{"formula": "ordered Ta₀.₅Nb₀.₅C", "sg": "R3̄m", "xc": "PET-OMat-S (machine-learned potential)", "cell volume per atom [Å³ per atom]": 11.3}
{"formula": "Ba(1 1 1) slab", "sg": "Fm3̄m", "case": "film thickness 14.3 Å", "xc": "DFT (LDA)", "work function [eV]": 2.61, "expt.": "Ba (Im-3m): work function = 2.52 eV (approximate, photoelectric threshold)"}
{"formula": "BiSbSe₂Te", "sg": "R3m", "case": "2D sheet, 3-layer slab", "xc": "hybrid DFT (HSE06)", "calculated bandgap energy [eV]": 0.32, "expt.": "bulk BiSbSe2Te (phase not stated): band gap = 0.3 eV (single crystal, approximate, bulk gap of topological insulator)"}
{"formula": "ZrTa₄C₅(1 0 0) slab", "sg": "C2/m", "case": "film thickness 9.1 Å", "xc": "DFT-PBEsol", "average nearest-neighbor distance ⟨d_NN⟩ [Å]": 2.106, "z_max − z_min of the slab's atomic positions [Å]": 7.955, "shortest nearest-neighbor distance [Å]": 2.008}
{"formula": "YAl2N3", "sg": "P21/m", "case": "(100) surface, 11.1 Å film", "xc": "r²SCAN+SOC", "calculated bandgap energy [eV]": 0.25}
{"formula": "CoMnCTe", "sg": "Pmn21", "xc": "SevenNet-l3i5 (machine-learned potential)", "lowest optical-branch frequency at the BZ center (negative for an imaginary mode) [cm-1]": 81.43}
{"formula": "GaAlO₃", "sg": "R3m", "xc": "DFT (LDA)", "remark": "doubtful: it relaxed to a cell whose proportions differ from the given one's by over 8%", "cell volume per atom [Å³ per atom]": 9.6}
{"formula": "NbWSi₄(1 0 0) slab", "sg": "C2/m", "case": "film thickness 4.0 Å", "xc": "rev-vdW-DF2", "density of electronic states g(E) within roughly 0.2 eV on either side of the Fermi level [states/eV per atom]": 0.919}